Computed values

formula & system & method & shortest bond from adsorbate O to surface Cu [Å] & shortest bond from adsorbate Si to surface O [Å] & largest change in Si-O bond length on adsorption [Å] & largest change in C-O bond length on adsorption [Å] \\
\hline
Si(OEt)4 adsorbed on bare Cu2O(111) & 0.81 intact molecules per nm² & r2SCAN+rVV10 & 1.89 & 1.71 & 0.247 & 0.018 \\